Calculated properties

compound & symmetry & system & theory & remark & result \\
\hline
beta-Si3N4 & P63/m & Al on Si's site next to Al on Si's site, charge -1, spin 1/2, about Cs symmetry, nucleus: Si with 4 N at 1.69 to 1.75 Å, 3.43 Å from the atom with the most spin, mean of 4 alike & DD-PBE0 on HSE06 geometries & - & site spin magnetisation (Voronoi-cell integration) 0.000 electrons \\
GaP & - & Ga on the P site, charge -1, spin 1/2, about Cs symmetry, nucleus: P with 4 Ga at 2.35 to 2.37 Å, 3.97 Å from the atom with the most spin & DD-PBE0 on HSE06 geometries & - & site spin magnetisation (Voronoi-cell integration) 0.034 electrons \\
hexagonal La$_{2}$O$_{3}$ & - & pair made of substitutional Al on the La site and substitutional F on the O site, charge 0, spin 1/2, on the O site with 6 La at a mean 2.73 Å, about C1 symmetry, nucleus: La with 6 O at 2.34 to 2.94 Å and 1 F at 2.72 Å, with the most spin & HSE06 & the cell is far too small for this state & site spin magnetisation (Voronoi-cell integration) 0.136 electrons; spin-up minus spin-down s occupation in the atom's PAW sphere 0.002 electrons; local p-channel spin population (PAW-sphere projection) 0.006 electrons; d-projected spin magnetization within the atom's PAW sphere 0.051 electrons; f-orbital spin population in the atom's PAW sphere 0.012 electrons \\
monoclinic HfO$_{2}$ & - & pair made of substitutional S on the O site and substitutional Sr on the Hf site, charge -1, spin 1/2, on the O site with 3 Hf at a mean 2.08 Å, about C1 symmetry, nucleus: Hf with 6 O at 2.02 to 2.21 Å and 1 S at 2.49 Å, 2.49 Å from the atom with the most spin & DD-PBE0 on HSE06 geometries & this charge is never the stable one & site spin magnetisation (Voronoi-cell integration) 0.002 electrons \\
GaAs & - & Ti at an interstitial site, charge +2, spin 1, about C3v symmetry, nucleus: Ga with 4 As at 2.36 to 2.53 Å and 1 Ti at 2.71 Å, 2.71 Å from the atom with the most spin & r2SCAN on HSE06 geometries & - & site spin magnetisation (Voronoi-cell integration) 0.022 electrons \\
sinoite (Si$_{2}$N$_{2}$O) & - & substitutional Mn on the Si site, charge 0, spin 3/2, about C1 symmetry, nucleus: Si with 1 O at 1.62 Å and 3 N at 1.72 to 1.73 Å, 3.13 Å from the atom with the most spin & r2SCAN on HSE06 geometries & - & site spin magnetisation (Voronoi-cell integration) 0.012 electrons \\
3C-SiC & - & pair made of substitutional Al on the Si site and substitutional Al on the Si site, 3C polytype, charge -1, spin 1/2, about C2v symmetry, nucleus: Si with 4 C at 1.87 to 1.90 Å, 4.78 Å from the atom with the most spin, mean of 2 alike & PBEsol on HSE06 geometries & - & site spin magnetisation (Voronoi-cell integration) 0.009 electrons \\
Si & - & pair made of a substitutional Pt impurity and a substitutional Sb impurity, charge 0, spin 1/2, about Cs symmetry, nucleus: Si with 4 Si at 2.35 to 2.37 Å, 3.85 Å from the atom with the most spin, mean of 2 alike & HSE06 & - & site spin magnetisation (Voronoi-cell integration) 0.044 electrons; spin-up minus spin-down s occupation in the atom's PAW sphere 0.004 electrons; local p-channel spin population (PAW-sphere projection) 0.013 electrons; d-projected spin magnetization within the atom's PAW sphere 0.002 electrons \\
low quartz (SiO$_{2}$) & - & pair made of substitutional As on the Si site and substitutional Hf on the Si site, charge 0, spin 1/2, about C1 symmetry, nucleus: Si with 4 O at 1.61 to 1.62 Å, 3.11 Å from the atom with the most spin & PBEsol on HSE06 geometries & this charge is never the stable one & site spin magnetisation (Voronoi-cell integration) 0.010 electrons \\
zinc-blende SiGe & F-43m & Ni on Si's site, an ordered alloy, charge -2, spin 1, about C3v symmetry, nucleus: Si with 4 Ge at 2.38 to 2.41 Å, 4.02 Å from the atom with the most spin, mean of 3 alike & PBEsol on HSE06 geometries & not a gapped ground state in this method & site spin magnetisation (Voronoi-cell integration) 0.025 electrons \\
Ge & - & pair made of a substitutional Bi impurity and a substitutional P impurity, at the measured lattice, charge +1, spin 1/2, about Cs symmetry, nucleus: Ge with 4 Ge at 2.44 to 2.45 Å, 8.35 Å from the atom with the most spin, mean of 2 alike & r2SCAN on HSE06 geometries & this charge is never the stable one & site spin magnetisation (Voronoi-cell integration) 0.019 electrons \\
HfZrO$_{4}$ & Pc & substitutional Ag on the Hf site, polar orthorhombic phase, Hf and Zr in alternate (001) planes, charge 0, spin 1/2, about C1 symmetry, nucleus: Zr with 7 O at 2.02 to 2.27 Å, 2.1 Å from the atom with the most spin & r2SCAN on HSE06 geometries & - & site spin magnetisation (Voronoi-cell integration) -0.013 electrons \\
bixbyite In$_{2}$O$_{3}$ & - & substitutional Ag on the In site, charge -1, spin 1/2, on the In site with 6 O at a mean 2.19 Å, about C2 symmetry, nucleus: Ag with 6 O at 2.12 to 2.52 Å, part of the defect and with the most spin & r2SCAN on HSE06 geometries & - & site spin magnetisation (Voronoi-cell integration) 0.465 electrons \\
hafnon (HfSiO$_{4}$) & - & substitutional Co on the Hf site, charge -3, spin 1, about C2v symmetry, nucleus: Si with 4 O at 1.59 to 1.64 Å, 3.77 Å from the atom with the most spin, mean of 2 alike & HSE06 & - & site spin magnetisation (Voronoi-cell integration) 0.000 electrons \\
GaN & - & pair made of substitutional Fe on the Ga site and substitutional Zn on the Ga site, charge 0, spin 2, about C1 symmetry, nucleus: Fe with 4 N at 1.87 to 1.95 Å, part of the defect and with the most spin & DD-PBE0 on HSE06 geometries & - & site spin magnetisation (Voronoi-cell integration) 3.700 electrons \\
InP & - & substitutional Ge on the P site, charge 0, spin 1/2, about C1 symmetry, nucleus: In with 3 P at 2.54 to 2.57 Å and 1 Ge at 2.70 Å, 2.7 Å from the atom with the most spin & r2SCAN on HSE06 geometries & sensitive to the k-mesh & site spin magnetisation (Voronoi-cell integration) 0.087 electrons \\
AlN & - & substitutional Os on the Al site, charge +3, spin 1, about C3v symmetry, nucleus: Os with 4 N at 1.86 to 1.90 Å, part of the defect and with the most spin & r2SCAN on HSE06 geometries & - & site spin magnetisation (Voronoi-cell integration) 1.092 electrons \\
MgO & - & pair made of substitutional Sc on the Mg site and substitutional Ti on the Mg site, charge +1, spin 1, about C2v symmetry, nucleus: Sc with 6 O at 2.10 to 2.13 Å, part of the defect, 2.88 Å from the atom with the most spin & r2SCAN on HSE06 geometries & - & site spin magnetisation (Voronoi-cell integration) 0.173 electrons \\
rutile SnO2 & P42/mnm & Cd on Sn's site, charge 0, spin 1, about D2h symmetry, nucleus: Sn with 6 O at 2.04 to 2.07 Å, 2.04 Å from the atom with the most spin, mean of 2 alike & PBEsol on HSE06 geometries & - & site spin magnetisation (Voronoi-cell integration) -0.001 electrons \\
alpha-Al2O3 & R-3c & C on Al's site next to Ca on Al's site, charge -3, spin 1/2, about C1 symmetry, nucleus: Al with 3 O at 1.77 to 1.86 Å and 1 C at 2.04 Å, 2.04 Å from the atom with the most spin & PBEsol on HSE06 geometries & - & site spin magnetisation (Voronoi-cell integration) 0.015 electrons \\
beta-Ga$_{2}$O$_{3}$ & - & substitutional Re on the Ga site, charge +1, spin 3/2, on the Ga site with 6 O at a mean 2.00 Å, about Cs symmetry, nucleus: Re with 6 O at 2.00 to 2.06 Å, part of the defect and with the most spin & DD-PBE0 on HSE06 geometries & - & site spin magnetisation (Voronoi-cell integration) 2.319 electrons \\
monoclinic ZrO$_{2}$ & P2$_{1}$/c & substitutional Ru on the Zr site, charge -3, spin 1/2, about C1 symmetry, nucleus: Ru with 4 O at 1.98 to 2.13 Å and 2 Zr at 2.68 to 2.79 Å, part of the defect and with the most spin & PBEsol on HSE06 geometries & this charge is never the stable one & site spin magnetisation (Voronoi-cell integration) 0.856 electrons \\
InGaZnO$_{4}$ & P2/m & pair made of substitutional N on the O site and substitutional N on the O site, Ga and Zn ordered in rows, charge +1, spin 1/2, on the O site with 2 Ga and 2 Zn at a mean 1.99 Å and the O site with 2 Ga and 2 Zn at a mean 1.99 Å, about C2h symmetry, nucleus: O with 2 Ga at 1.88 to 2.16 Å and 2 Zn at 1.97 to 1.99 Å, 3.32 Å from the atom with the most spin, mean of 4 alike & r2SCAN on HSE06 geometries & - & site spin magnetisation (Voronoi-cell integration) 0.009 electrons \\